Simulation summary

tetragonal Br4KLa [No. 123] | DFT (r2SCAN) | atomic volume 34.3 A^3/atom
orthorhombic Al4MoNi2Ti [No. 25] | DFT (r2SCAN) | atomic volume 13.8 A^3/atom
orthorhombic ordered Cs0.75Na0.25Se [No. 71] | SevenNet-l3i5 (machine-learned potential) | Voigt–Reuss–Hill shear modulus 4.71 GPa | E_VRH 12.30 GPa | Voigt-Reuss-Hill Poisson ratio ν_VRH 0.306 | longitudinal wave velocity of the polycrystalline aggregate 2.136 km/s | polycrystalline transverse sound velocity 1.129 km/s | Θ_D (elastic) 108.5 K
cubic CoHfMnRh [No. 216] | PET-OMat-S (machine-learned potential) (remark: without LO-TO splitting) | ω_max(Γ) 202 cm⁻¹
Cs2YScS4 [P-3m1] | DFT (PBEsol) | atomic volume 26.4 A^3/atom
Cs2SiH6 [Fm-3m] | hybrid DFT (HSE06) | theoretical VBM–CBM gap 3.41 eV
tetragonal CuSb2Sn [No. 122], (001)-plane biaxial strain: -1.5% | DFT (r2SCAN) | unit cell dimension a 6.101 angstrom | unit cell dimension c 12.60 angstrom | theoretical density 6.030 g/cm^3 | mean NN distance 2.600 angstrom | shortest Sb–neighbor distance in the first coordination shell 2.519 angstrom | maximum first-shell bond length around antimony 2.519 angstrom
orthorhombic Al3Ir2Pt [No. 65] | MACE-MPA-0 (machine-learned potential) | ΔH_f -0.93 eV per atom
orthorhombic Cd5Hg6Se4Te8Zn [No. 42], [100]–[010] shear strain: +2.4% | DFT (PBEsol) | strain-induced change in total energy 0.460 meV per atom | σ_shear 0.203 GPa
SrB2S4 [R-3], +3% biaxial strain in the (0001) plane, other dimensions held | hybrid DFT (HSE06) (remark: doubtful) | CBM effective mass 1.38 m_e
rhombohedral MoS2Se2V [No. 160] | r2SCAN+D3(BJ) | unit cell dimension a 3.243 angstrom | unit cell dimension c 37.38 angstrom | theoretical density 5.399 g/cm^3 | mean NN distance 2.420 angstrom | shortest S–neighbor distance in the first coordination shell 2.349 angstrom | maximum first-shell bond length around sulfur 2.407 angstrom
trigonal Au2CoInSn [No. 156] | MACE-MPA-0 (machine-learned potential) (remark: without LO-TO splitting) | ω_max(Γ) 181 cm⁻¹